| crystal | space group | system | measured | method | remark | result |
|---|---|---|---|---|---|---|
| LaScTaNbO8 | Cm, No. 8 | - | - | DFT (PBEsol) | - | volume 13 Å³ per atom |
| L11 NiCu | - | neutral Ni-site vacancy, Cu-rich case, periodic cell with 32 atoms | - | PET-OMat-S (machine-learned potential) | - | formation energy 1.6 eV |
| hafnium telluride (HfTe2) | P-3m1, No. 164 | - | a = 3.951, c = 6.659 Å (CdI2 type) | PBE+D3(BJ) | - | lattice constant a 3.882 Å; lattice constant c 6.552 Å |
| magnesium cadmium oxide (Mg3CdO4) | Pm-3m, No. 221 | - | - | PBE+D3 | - | elastic Debye temperature 633.8 K |
| Al-Sn compound Al3Sn | I4/mmm, No. 139 | (100) slab, 8.5 Å slab | - | revPBE+SOC | - | density of states within about 0.2 eV of the Fermi level 0.505 states/eV per atom |
| ReRu | R-3m | - | - | DFT (PBEsol) | - | density of states within about 0.2 eV of the Fermi level 0.978 states/eV per atom; mean Fermi velocity 5.626 10⁵ m/s |
| Pb2SSe | R-3m, No. 166 | neutral Pb-site vacancy, 28-site supercell, all Δμ = 0 relative to the elemental phases | - | DFT-LDA | doubtful: it includes the strain energy of another functional's geometry | formation energy 2.2 eV |
| MnTe | P63/mmc | (11-20) surface, 6.1 Å film | - | DFT-LDA | - | mean distance to the nearest neighbour 2.536 Å; distance between the film's outermost nuclei 4.263 Å; shortest distance between two atoms 2.505 Å |